Computed values

* gas-phase reaction SiCl(CH3)3 + Si(OH)(CH3)(OSiH3)2 → Si(CH3)(OSiH3)2(OSi(CH3)3) + HCl, second reactant: a molecular model of a silanol beside a methyl; surface modeled: a low-k organosilicate: ωB97X-D3(BJ) ΔS‡ (298 K, 1 bar, singlet path, vs. separated reactants) -207.5 J/(mol K), ΔE_ZPE (singlet TS minus separated reactants) 6.8 kJ/mol
* protolysis reaction RhCl(CO)2(g) + CH3CH(CH3)OH(g) → Rh(CH3CH(CH3)O)(CO)2(g) + HCl(g): ωB97X-D3(BJ) ΔS‡ (298 K, 1 bar, singlet path, vs. separated reactants) -192.5 J/(mol K), ΔE_ZPE (singlet TS minus separated reactants) -10.4 kJ/mol